We ran r2SCAN meta-GGA on orthorhombic Na2Pd3Sn5 [Cmc2_1] and found that its net magnetic moment is 0.00 μB/atom. We ran r2SCAN meta-GGA on rhombohedral TmTa2Fe9 [R-3m] (remark: 4f moments left out) and found that its net magnetic moment is 1.53 μB/atom.